DFT results

Cr3Co2SiN (Fd-3m) / r2SCAN / bulk modulus: 200 GPa
W2Tc5Ge2 (I4mm) / r2SCAN / bulk modulus: 272 GPa
bismuth pyrotitanate (P2_12_12_1) / r²SCAN+U / bulk modulus: 123 GPa
PtTi3O8 (P-42_1m) / r²SCAN+U / bulk modulus: 160 GPa
DyCuIn (P-62m) / r2SCAN / bulk modulus: 85 GPa
Fe5Co2 (R-3m) / r2SCAN / bulk modulus: 196 GPa
CaCuP (P63/mmc) / r²SCAN+rVV10 / bulk modulus: 83 GPa
Re8CuAl5 (P4mm) / r2SCAN / bulk modulus: 250 GPa
FeCo4Ni3 (I4/mmm) / r2SCAN / bulk modulus: 214 GPa
KSe3 (C2/m) / r2SCAN / bulk modulus: 14 GPa
IrPdIn2 (P4/mmm) / r2SCAN / bulk modulus: 162 GPa
zinc silicate phase II / r2SCAN / bulk modulus: 149 GPa
half-Heusler NaMgP (F-43m) / r2SCAN / bulk modulus: 50 GPa
NaGeSi5 (Pnma) / r2SCAN / bulk modulus: 78 GPa
rhombohedral tin telluride / r2SCAN / bulk modulus: 31 GPa; vs measured: SnTe (cubic, Fm-3m): bulk modulus = 43.5 GPa (300 K)
Cs4RbSnP3 (P2_1/c) / r²SCAN+rVV10 / bulk modulus: 19 GPa
SrBi2O6 (P-31m) / r²SCAN+rVV10 / bulk modulus: 86 GPa
aluminum monosulfide (P2/m) / r2SCAN / bulk modulus: 30 GPa
Ba2SnO2S2 (I4/mmm) / r²SCAN+rVV10 / bulk modulus: 73 GPa
RuOs3 (P6_3/mmc) / r2SCAN / bulk modulus: 408 GPa
RbAg3Au2 (P6/mmm) / r2SCAN / bulk modulus: 65 GPa
TaTc (Pm-3m) / r2SCAN / bulk modulus: 274 GPa
Cu3AgP8 (P2_1) / r2SCAN / bulk modulus: 87 GPa
Mg2ZnAs2 (I4_1/acd) / r2SCAN / bulk modulus: 57 GPa
Cs4FeRuO6 (P2/c) / r²SCAN+U / bulk modulus: 46 GPa
MgZnSi2As4 (I-4) / r2SCAN / bulk modulus: 71 GPa
AgAl2Si2As5 (P2_1) / r2SCAN / bulk modulus: 75 GPa
Ba2SrC6F5 (P3m1) / r2SCAN / bulk modulus: 104 GPa
beta-TiCl3 (P63/mcm) / r²SCAN+U+rVV10 / bulk modulus: 16 GPa
KNaRuOsO6 (R-3) / r²SCAN+rVV10 / bulk modulus: 113 GPa
ScAsS3 (Pnma) / r²SCAN+rVV10 / bulk modulus: 20 GPa
Cu3TeS2 (Imm2) / r2SCAN / bulk modulus: 80 GPa